Simulation summary

Compound & Space group & Method & N(E$_F$) [per eV per atom] \\
\hline
KCu$_2$F$_6$ & #46 & r2SCAN+rVV10 & 0.12 \\
U3ON2 & C2/m & DFT (r2SCAN) & 0.70 \\
perovskite CaFeO$_3$ & #62 & r2SCAN+U & 0.061 \\
Sr$_2$Pd & #62 & DFT (r2SCAN) & 0.377 \\
Fe2GeO4 & Fd-3m & r2SCAN+rVV10 & 0.505 \\
RhTe$_6$ & #148 & r2SCAN+rVV10 & 0.463 \\
Pt4Sn6Sb3Te3 & R3 & DFT (r2SCAN) & 0.32 \\
V$_4$C$_2$N & #15 & DFT (r2SCAN) & 0.533 \\